- 4H-silicon carbide, silicon vacancies, 4H structure, k site of the Si sublattice, defect charge +2, 1e20 defects per cm³, BTE-RTA at 300 K, phonon-carrier scattering excluded: HSE06 (partly with r²SCAN force constants) + T-matrix and Boltzmann transport (remark: the same calculation in r2SCAN missed its lab check on dopants that give free carriers; the defect's scattering is probably a little low; the change in the bonds probably reaches beyond the atoms calculated; rough, as its electronic state depends on the k-points; a lower structure may have been missed; this charge state may not be the stable one) phonon frequency (below which 50% of the heat is carried) 2.4 THz, phonon mean free path (below which 50% of the heat is carried) 1800 nm
- wurtzite aluminum nitride in P63mc, boron substitutional on aluminum, neutral defects, 1 × 10²⁰ cm⁻³, 300 K, RTA: r²SCAN + T-matrix and Boltzmann transport (remark: this method missed its lab check) phonon frequency (below which 50% of the heat is carried) 4.3 THz, phonon mean free path (below which 50% of the heat is carried) 430 nm
- cubic diamond (carbon), substitutional palladium impurity, defect charge -1, spin moment 3 μB, concentration 1·10²⁰ cm⁻³, RTA solution at T = 300 K, neglecting scattering by free electrons and holes: PBEsol (partly with r²SCAN force constants) + T-matrix and Boltzmann transport (remark: the same calculation in r2SCAN missed its lab check on dopants that give free carriers; leaves out scattering by the defect's spin or reorientation; from a small supercell, whose images affect the defect strongly) phonon frequency (below which 50% of the heat is carried) 12 THz, phonon mean free path (below which 50% of the heat is carried) 170 nm
- diamond cubic Si in Fd-3m, Re on Si's site, charge -1, no free-carrier scattering, 1e20 defects/cm³, 300 K, relaxation-time approximation: r²SCAN + T-matrix and Boltzmann transport (remark: this method missed its lab check on dopants that give free carriers) phonon frequency (below which 50% of the heat is carried) 3.3 THz, phonon mean free path (below which 50% of the heat is carried) 87 nm
- indium gallium zinc oxide in R3m, selenium substitutional on oxygen, RTA at 300 K, 1×10²⁰ cm⁻³ neutral defects on Ga1Zn3-coordinated oxygen sites of the ordered structure: PBEsol (partly with r²SCAN force constants) + T-matrix and Boltzmann transport (remark: the same calculation in r2SCAN missed its lab check; the real, disordered material conducts heat much less well) phonon frequency (below which 50% of the heat is carried) 1.3 THz, phonon mean free path (below which 50% of the heat is carried) 230 nm
- rock-salt magnesium oxide, copper substitutional on magnesium, defects of charge -1 at 1×10²⁰ cm⁻³, 300 K, single-mode relaxation time approximation, no scattering by free electrons or holes: HSE06 (partly with r²SCAN force constants) + T-matrix and Boltzmann transport (remark: the same calculation in r2SCAN missed its lab check on dopants that give free carriers; the defect's scattering is probably a little low) phonon frequency (below which 50% of the heat is carried) 6.5 THz, phonon mean free path (below which 50% of the heat is carried) 31 nm
- hexagonal gallium nitride, silicon substitutional on nitrogen, defects of charge -1 at 1×10²⁰ cm⁻³, 300 K, single-mode relaxation time approximation, no scattering by free electrons or holes: HSE06 (partly with r²SCAN force constants) + T-matrix and Boltzmann transport (remark: the same calculation in r2SCAN missed its lab check on dopants that give free carriers; the defect's scattering is probably a little low; the change in the bonds probably reaches beyond the atoms calculated) phonon frequency (below which 50% of the heat is carried) 2.1 THz, phonon mean free path (below which 50% of the heat is carried) 900 nm
- alpha-gallium oxide, magnesium substitutional on gallium, defects of charge -1 at 1×10²⁰ cm⁻³, 300 K, single-mode relaxation time approximation, no scattering by free electrons or holes: PBEsol (partly with r²SCAN force constants) + T-matrix and Boltzmann transport (remark: the same calculation in r2SCAN missed its lab check on dopants that give free carriers; the defect's scattering is probably a little low) phonon frequency (below which 50% of the heat is carried) 2.5 THz, phonon mean free path (below which 50% of the heat is carried) 67 nm
- α-alumina in R-3c, indium substitutional on aluminum, charge state -2, off-center In, free-carrier scattering neglected, defect concentration 1×10²⁰ cm⁻³, 300 K, RTA: HSE06 (partly with r²SCAN force constants) + T-matrix and Boltzmann transport (remark: the same calculation in r2SCAN missed its lab check on dopants that give free carriers; the defect's scattering is probably a little low; may not be converged in the phonon mesh) phonon frequency (below which 50% of the heat is carried) 4.7 THz, phonon mean free path (below which 50% of the heat is carried) 35 nm
- cubic indium oxide, oxygen vacancies, defects of charge +2 at 1×10²⁰ cm⁻³, 300 K, single-mode relaxation time approximation, no scattering by free electrons or holes: r²SCAN + T-matrix and Boltzmann transport (remark: this method missed its lab check on dopants that give free carriers; the defect's scattering is probably a little low; the change in the bonds probably reaches beyond the atoms calculated; a lower structure may have been missed; this charge state may not be the stable one) phonon frequency (below which 50% of the heat is carried) 1.4 THz, phonon mean free path (below which 50% of the heat is carried) 120 nm
- c-boron arsenide, lithium interstitial, defects of charge +1 at 1×10²⁰ cm⁻³, 300 K, single-mode relaxation time approximation, no scattering by free electrons or holes: r²SCAN + T-matrix and Boltzmann transport (remark: this method missed its lab check on dopants that give free carriers) phonon frequency (below which 50% of the heat is carried) 4.2 THz, phonon mean free path (below which 50% of the heat is carried) 410 nm